First-principles data

PBEsol predicts that Fe substituting for Ni (10-fold site) in LaZrNi4Ga2 in P-6m2 (25% Fe) has an electronic DOS in a window of about ±0.4 eV centered on the Fermi energy of 0.888 states/eV per atom, a spin polarization around the Fermi energy of -25.52 %, a total magnetization of the cell of 0.983 μ_B and a largest on-site spin moment of 1.037 μ_B.
r2SCAN gives a neutral C vacancy (next to 4 Nb and 2 Ti) in TiNb4TaC6 in P1 (36-atom cell) an electronic DOS in a window of about ±0.4 eV centered on the Fermi energy of 0.323 states/eV per atom.
HSE06 gives a (0 0 1) slab of Al5S8 in F-43m (d_slab = 14.7 Å) an electronic DOS in a window of about ±0.2 eV centered on the Fermi energy of 0.252 states/eV per atom.
r2SCAN gives a (1 0 0) slab of WRhPtNi in I-4m2 (d_slab = 3.8 Å) a work function φ of 5.18 eV.
PBEsol gives Rb2CaBr4 in C2/m a hole eff. mass (directional harmonic avg.) of 1.048 m_0, a G_VRH of 8.59 GPa, a VRH-averaged elastic modulus E of 21.66 GPa, a VRH Poisson's ratio of 0.261 and a speed of sound (longitudinal, polycrystalline) of 2.690 km/s.
LDA predicts that A15 V3Pt in Pm-3n has an electronic DOS in a window of about ±0.4 eV centered on the Fermi energy of 1.243 states/eV per atom.
r2SCAN gives the (010) surface of Ta3W2Mo3 in Immm (4.5 Å film) a surface energy of 3.09 J m⁻².
mBJ predicts that MgZnBiSbN4 in Pc has a hole eff. mass (directional harmonic avg.) of 0.734 m_0.